Calculated properties

gahnite (zinc aluminate) was studied in r²SCAN+rVV10, where its calculated density equals 4.65 g/cc, its formation energy with respect to competing phases equals -65 meV per atom and its atomization energy per atom equals 5.88 eV per atom. In the lab, it shows a density of 4.6083 g/cm³ (gahnite, spinel, 299 K, X-ray diffraction).
Within r²SCAN, orthorhombic Tb₂Co₂Al (Immm) is found to have a G of 30 GPa and an elastic modulus (E) of 79 GPa.
Within the study of a defect in HSE06 (with r²SCAN+rVV10's lattice and size correction), a carbon interstitial defect in orthorhombic Sb₄Se₃S₃ (Pmc2₁) is found to have a depth of the defect donor level from the conduction band edge (HSE06 hybrid functional) of 0.44 eV and a HSE06 depth of the defect's deepest level from the nearer band edge of 0.60 eV.
Within r²SCAN, tetragonal Mg₇NiO₈ (P4/mmm) is found to have a bulk modulus B_0 of 171 GPa.